[r²SCAN+rVV10 on rev-vdW-DF2 geometries] clean (-111) surface of monoclinic ZrO2, ordered monolayer of the thiol C6HF5S (R-SH → RS* + H*, R = pentafluorophenyl, H* on a surface anion), molecules packed at 2.25 per nm², 1 to a cell (remark: not checked against measurements): per-molecule reaction energy ΔEr (from the uncoated surface and gaseous reactant, ΔEr < 0 favorable) = -2.31 eV
[rev-vdW-DF2] fully OH-capped 4H-SiC(0001) surface, one OH per topmost Si, ordered monolayer of the aminosilane C16H37NSi (O-H* + R-SiMe2(NMe2) → O-SiMe2R* + HNMe2, R = dodecyl), molecules packed at 2.44 per nm², 1 to a cell (remark: not checked against measurements; on the hexagonally stacked one of this polytype's two terraces): per-molecule reaction energy ΔEr (from the uncoated surface and gaseous reactant, ΔEr < 0 favorable) = -0.90 eV, SAM formation energy per area vs the unfunctionalized surface and gas-phase precursor (favorable when negative) = -2.2 eV/nm²
[rev-vdW-DF2] Ag(111) (clean surface), ordered monolayer of the carboxylic acid C8H8O2 (R-COOH → RCOO* + ½ H2, R = benzyl), molecules packed at 3.47 per nm², 1 to a cell (remark: not checked against measurements): per-molecule reaction energy ΔEr (from the uncoated surface and gaseous reactant, ΔEr < 0 favorable) = -0.71 eV, SAM formation energy per area vs the unfunctionalized surface and gas-phase precursor (favorable when negative) = -2.5 eV/nm², bare-surface work function Φ0 = 4.81 eV
[rev-vdW-DF2] Ta(110) (clean surface), ordered monolayer of the sulfonic acid C12H26O3S (R-SO3H → RSO3* + ½ H2, R = dodecyl), molecules packed at 5.21 per nm², 2 to a cell (remark: not checked against measurements): per-molecule reaction energy ΔEr (from the uncoated surface and gaseous reactant, ΔEr < 0 favorable) = -3.31 eV, SAM formation energy per area vs the unfunctionalized surface and gas-phase precursor (favorable when negative) = -17.3 eV/nm², bare-surface work function Φ0 = 5.02 eV
[r²SCAN+rVV10 on rev-vdW-DF2 geometries] bare WC(0001), ending in W, ordered monolayer of the phosphonic acid C10H6F17O3P (R-PO(OH)2 → RPO3H* + ½ H2, R = 1H,1H,2H,2H-perfluorodecyl), molecules packed at 2.28 per nm², 1 to a cell (remark: not checked against measurements): per-molecule reaction energy ΔEr (from the uncoated surface and gaseous reactant, ΔEr < 0 favorable) = -3.33 eV, bare-surface work function Φ0 = 5.15 eV
[optB88-vdW on rev-vdW-DF2 geometries] bare AlN(10-10), ordered monolayer of the phosphonic acid C11H26NO3P (R-PO(OH)2 → RPO3H* + H*, R = 11-aminoundecyl, H* on a surface anion), 4.32 molecules per nm², 2 per cell (remark: not checked against measurements; protons moved, so the layer isn't quite the equation's product; the molecules pull a cation off the surface, and may etch it): per-molecule reaction energy ΔEr (from the uncoated surface and gaseous reactant, ΔEr < 0 favorable) = -7.13 eV
[r²SCAN+rVV10 on rev-vdW-DF2 geometries] clean (001) surface of monoclinic HfO2, ordered monolayer of the phosphonic acid C11H23O3P (R-PO(OH)2 → RPO3H* + H*, R = undec-10-enyl, H* on a surface anion), molecules packed at 3.79 per nm², 1 to a cell (remark: not checked against measurements; the surface may rebuild to a lower form; includes a rearrangement of the surface): per-molecule reaction energy ΔEr (from the uncoated surface and gaseous reactant, ΔEr < 0 favorable) = -4.64 eV
[r²SCAN+rVV10 on rev-vdW-DF2 geometries] Ni(111) (clean surface), ordered monolayer of the phosphonic acid C8H19O3P (R-PO(OH)2 → RPO3* + H2, R = octyl), molecules packed at 3.21 per nm², 1 to a cell (remark: not checked against measurements): per-molecule reaction energy ΔEr (from the uncoated surface and gaseous reactant, ΔEr < 0 favorable) = -1.91 eV, bare-surface work function Φ0 = 5.01 eV
[optB88-vdW on rev-vdW-DF2 geometries] clean ZrN(100) surface, ordered monolayer of the thiol C4H10S (R-SH → RS* + ½ H2, R = butyl), molecules packed at 4.77 per nm², 1 to a cell (remark: not checked against measurements): per-molecule reaction energy ΔEr (from the uncoated surface and gaseous reactant, ΔEr < 0 favorable) = -2.37 eV
[rev-vdW-DF2] clean wurtzite ZnO(10-10), ordered monolayer of the amine C8H19N (R-NH2 → RNH2*, R = octyl), molecules packed at 4.47 per nm², 3 to a cell (remark: not checked against measurements): per-molecule reaction energy ΔEr (from the uncoated surface and gaseous reactant, ΔEr < 0 favorable) = -1.87 eV, SAM formation energy per area vs the unfunctionalized surface and gas-phase precursor (favorable when negative) = -8.4 eV/nm²
[BEEF-vdW on rev-vdW-DF2 geometries] clean (001) surface of monoclinic WO3, ordered monolayer of C6H6O (R-OH → RO* + H*, R = phenyl, H* on a surface anion), molecules packed at 3.69 per nm², 2 to a cell (remark: not checked against measurements; protons moved, so the layer isn't quite the equation's product): per-molecule reaction energy ΔEr (from the uncoated surface and gaseous reactant, ΔEr < 0 favorable) = -0.82 eV
[r²SCAN+rVV10 on rev-vdW-DF2 geometries] clean MgO(100) surface, ordered monolayer of the thiol C6H6S (R-SH → RS* + H*, R = phenyl, H* on a surface anion), molecules packed at 3.25 per nm², 2 to a cell (remark: not checked against measurements; protons moved, so the layer isn't quite the equation's product): per-molecule reaction energy ΔEr (from the uncoated surface and gaseous reactant, ΔEr < 0 favorable) = -1.00 eV
[r²SCAN+rVV10 on rev-vdW-DF2 geometries] bare Pt(111), ordered monolayer of the alkyne C12H5F17 (R-C≡CH → RCC* + ½ H2, R = 1H,1H,2H,2H-perfluorodecyl), 3 molecules per nm², 1 per cell (remark: not checked against measurements): per-molecule reaction energy ΔEr (from the uncoated surface and gaseous reactant, ΔEr < 0 favorable) = -2.65 eV, bare-surface work function Φ0 = 5.84 eV
[r²SCAN+rVV10 on rev-vdW-DF2 geometries] hydroxylated α-Al2O3(0001) slab with 15.3 bridging OH per nm² of surface, ordered monolayer of the aminosilane C15H33NSi (O-H* + R-SiMe2(NMe2) → O-SiMe2R* + HNMe2, R = undec-10-enyl), molecules packed at 3.41 per nm², 2 to a cell (remark: not checked against measurements): per-molecule reaction energy ΔEr (from the uncoated surface and gaseous reactant, ΔEr < 0 favorable) = -0.16 eV
[BEEF-vdW on rev-vdW-DF2 geometries] bare W(110), ordered monolayer of the carboxylic acid C12H25NO2 (R-COOH → RCOO* + ½ H2, R = 11-aminoundecyl), 4.72 molecules per nm², 1 per cell (remark: not checked against measurements; a carboxylate has bent over, and binds through its carbon too): per-molecule reaction energy ΔEr (from the uncoated surface and gaseous reactant, ΔEr < 0 favorable) = -2.39 eV
[rev-vdW-DF2] Ir(111) (clean surface), ordered monolayer of the amine C18H39N (R-NH2 → RNH2*, R = octadecyl), molecules packed at 4.49 per nm², 2 to a cell (remark: not checked against measurements; a thicker slab probably binds a little more strongly): per-molecule reaction energy ΔEr (from the uncoated surface and gaseous reactant, ΔEr < 0 favorable) = -2.54 eV, SAM formation energy per area vs the unfunctionalized surface and gas-phase precursor (favorable when negative) = -11.4 eV/nm²
[optB88-vdW on rev-vdW-DF2 geometries] clean rutile TiO2(110) slab, ordered monolayer of the phosphonic acid C18H39O3P (R-PO(OH)2 → RPO3H* + H*, R = octadecyl, H* on a surface anion), molecules packed at 2.61 per nm², 1 to a cell (remark: not checked against measurements; sensitive to the slab's thickness): per-molecule reaction energy ΔEr (from the uncoated surface and gaseous reactant, ΔEr < 0 favorable) = -4.73 eV
[optB88-vdW on rev-vdW-DF2 geometries] clean RuAl(110) surface, ordered monolayer of the thiol C2H6S (R-SH → RS* + ½ H2, R = ethyl), molecules packed at 3.99 per nm², 1 to a cell (remark: not checked against measurements; r2SCAN+rVV10's magnetism here may be an artefact): per-molecule reaction energy ΔEr (from the uncoated surface and gaseous reactant, ΔEr < 0 favorable) = -2.23 eV
[r²SCAN+rVV10 on rev-vdW-DF2 geometries] bare tetragonal SrTiO3(001), TiO2-ended, ordered monolayer of the alcohol C10H5F17O (R-OH → RO* + H*, R = 1H,1H,2H,2H-perfluorodecyl, H* on a surface anion), molecules packed at 1.65 per nm², 1 to a cell (remark: not checked against measurements): per-molecule reaction energy ΔEr (from the uncoated surface and gaseous reactant, ΔEr < 0 favorable) = -2.81 eV
[optB88-vdW on rev-vdW-DF2 geometries] Au(111) (clean surface), ordered monolayer of the phosphonic acid C12H11O3P (R-PO(OH)2 → RPO3H* + ½ H2, R = biphenyl-4-yl), molecules packed at 3.92 per nm², 2 to a cell (remark: not checked against measurements; without the herringbone reconstruction): per-molecule reaction energy ΔEr (from the uncoated surface and gaseous reactant, ΔEr < 0 favorable) = -1.37 eV
[rev-vdW-DF2] bare Al(111), ordered monolayer of the thiol C2H6S (R-SH → RS* + ½ H2, R = ethyl), 4.84 molecules per nm², 1 per cell (remark: not checked against measurements; a thicker slab binds a little more weakly): per-molecule reaction energy ΔEr (from the uncoated surface and gaseous reactant, ΔEr < 0 favorable) = -1.27 eV, SAM formation energy per area vs the unfunctionalized surface and gas-phase precursor (favorable when negative) = -6.2 eV/nm²
[BEEF-vdW on rev-vdW-DF2 geometries] Rh(111) (clean surface), ordered monolayer of the alkyne C20H38 (R-C≡CH → RCC* + ½ H2, R = octadecyl), molecules packed at 4.02 per nm², 1 to a cell (remark: not checked against measurements): per-molecule reaction energy ΔEr (from the uncoated surface and gaseous reactant, ΔEr < 0 favorable) = -2.63 eV, bare-surface work function Φ0 = 5.35 eV
[BEEF-vdW on rev-vdW-DF2 geometries] Ru(0001) (clean surface), ordered monolayer of the amine C10H6F17N (R-NH2 → RNH2*, R = 1H,1H,2H,2H-perfluorodecyl), molecules packed at 2.27 per nm², 1 to a cell (remark: not checked against measurements): per-molecule reaction energy ΔEr (from the uncoated surface and gaseous reactant, ΔEr < 0 favorable) = -1.64 eV, bare-surface work function Φ0 = 5.23 eV
[BEEF-vdW on rev-vdW-DF2 geometries] Re(0001) (clean surface), ordered monolayer of the carboxylic acid C5H10O2 (R-COOH → RCOO* + ½ H2, R = butyl), molecules packed at 3.81 per nm², 1 to a cell (remark: not checked against measurements): per-molecule reaction energy ΔEr (from the uncoated surface and gaseous reactant, ΔEr < 0 favorable) = -1.26 eV, bare-surface work function Φ0 = 5.24 eV